First-principles data

| crystal | space group | system | method | electronic density of states near the Fermi level (within about 0.4 eV) [states/eV per atom] |
|---|---|---|---|---|
| tetragonal TaW2Mo5 | I4/mmm, tetragonal | neutral molybdenum antisite on the tungsten site, 32-atom simulation cell | PBEsol | 0.498 |
| cubic BaOs4Sb12 | Im-3, cubic | neutral antimony vacancy, 34-atom simulation cell | r2SCAN+SOC | 0.461 |
| tetragonal Hf4NbN4 | I4/m, tetragonal | - | r2SCAN+SOC | 0.307 |
| TiTaMo2Al8 | Imm2 | neutral Al vacancy (next to 6 Al, 3 Mo, 1 Ta and 2 Ti), 36-atom cell | BLYP | 0.594 |